{"compound": "Cu₆Zn", "space_group": "R3̄", "system": "(101̄1) slab, 12.7 Å thick", "method": "r²SCAN", "mean distance to the nearest neighbour [Å]": 2.480, "distance between the film's outermost nuclei [Å]": 11.85, "shortest distance between two atoms [Å]": 2.406}
{"compound": "RhPtCuAl", "space_group": "F4̄3m", "method": "HSE12s", "density of states within about 0.4 eV of the Fermi level [states/eV per atom]": 0.232}
{"compound": "Ba₃NiN₂O", "space_group": "P4/mmm", "system": "neutral Ba monovacancy (VBa) (6-fold site), supercell of 28 atoms", "method": "PBEsol", "remark": "doubtful: the moment doesn't fit the electron count, so bands are partly filled on this k-mesh", "density of states within about 0.4 eV of the Fermi level [states/eV per atom]": 0.390, "spin polarisation near the Fermi level [%]": 19.17, "net spin moment of the cell [μB]": 5.079, "largest spin moment on one atom [μB]": 0.737}
{"compound": "TlHgGaF₆", "space_group": "P312", "method": "PBEsol", "shear modulus (Hill average) [GPa]": 9.35, "Young's modulus (Hill average) [GPa]": 25.65, "elastic constant C11 [GPa]": 68.32, "elastic constant C12 [GPa]": 52.09}